DFT results

Q: What does r2SCAN+D3(BJ) give for Ca2Bi2AlBO8 (space group Cm, no. 8) (remark: doubtful: it includes the strain energy of another functional's geometry)?
A: The ΔH_f is -2.42 eV/atom.

Task: estimate the HSEsol result for RhPdZnGa (space group Cmm2, no. 35).
Answer: calculated bandgap 0.00 eV

Task: estimate the PET-OMat-S (machine-learned potential) result for La5YAu4Ga2 (space group I4mm, no. 107).
Answer: G_H 23.74 GPa, E_Hill 63.10 GPa, elastic stiffness constant C11 98.61 GPa, elastic stiffness constant C12 45.22 GPa, elastic stiffness constant C13 43.72 GPa and elastic stiffness constant C33 91.66 GPa

Task: estimate the PET-OMat-S (machine-learned potential) result for Li2AgAs (space group P63/mmc).
Answer: elastic stiffness constant C44 16.83 GPa, Poisson's ratio ν_H in the Hill approximation 0.276, longitudinal wave speed c_L in a polycrystal 4.058 km/s, transverse sound velocity v_t of the polycrystalline aggregate 2.258 km/s and θ_D from elastic constants 289.5 K